{"formula": "Ru(0001), with a full layer of H in fcc hollows", "case": "surface Ru atom (bonded to 3 H and 9 Ru, and to C of the adsorbate; 0.7 Å above the adsorbate-free surface's top heavy atom) beside intact adsorbed 1,3-dimethylimidazol-2-ylidene, coverage 0.99 per nm²", "xc": "r2SCAN+rVV10", "remark": "at best metastable, as a reacted form is lower", "shortest Ru-H bond distance [Å]": 1.74, "longest Ru–H bond [Å]": 1.77, "lower end of the Ru–Ru bond-length range [Å]": 2.77, "longest Ru–Ru bond [Å]": 3.19, "r(Ru_surf–C_ads) [Å]": 2.06}